First-principles data

[LDA] In2Si2P3Br3, 2D sheet: calculated bandgap = 1.57 eV
[r2SCAN] Cr2TaC (Cmmm, no. 65): E_form = -0.01 eV/atom
[PBEsol] Ni2LaGe2 (I4/mmm, no. 139): volume per atom = 16.9 A^3/atom
[TPSS] Fe2P2O7 (C2/m, no. 12): maximum site-projected spin moment = 3.625 Bohr magnetons
[PBEsol] ZrBi2SnO6 (R3, no. 146), [0001], [1-100] shear strain component = +3%: calculated bandgap = 1.44 eV
[MACE-MPA-0 (machine-learned potential)] Pb4CdS4Te (I4/m): volume per atom = 27.9 A^3/atom
[SOGGA11] chalcopyrite CuBSe2 (I-42d, no. 122), biaxial ε_∥ = -4.5%, (001) plane: calculated lowest direct band-gap energy E_dir = 1.499 eV
[r2SCAN] GaZnTi2 (P4/mmm, no. 123): E_form = -0.40 eV/atom